Li₂Ag₅ (space group No. 12), (100) surface plane, t_film = 14.6 Å / DFT (PBEsol) / calculated band gap 0.00 eV
In₂CO (space group No. 187), N_C defect, substitution level 1/8 / DFT (PBEsol) / unit-cell parameter a 3.865 Å / unit cell dimension c 4.744 Å / average distance from the impurity site to the 5 nearest atoms 2.319 Å / relative change in mean atomic volume 0.055 %
In₃Al₂GaSe₄Te₂, two-dimensional crystal / PBE+SOC (remark: doubtful: it includes the strain energy of another functional's geometry) / mixing energy relative to isostructural In₃Ga₃Se₄Te₂ and In₃Al₃Se₄Te₂ sheets 2.537 meV per atom
TaW2 (space group P-3m1), (10-10) surface, 11.8 Å film / revPBE / DOS near EF (about ±0.2 eV) 0.670 states/eV per atom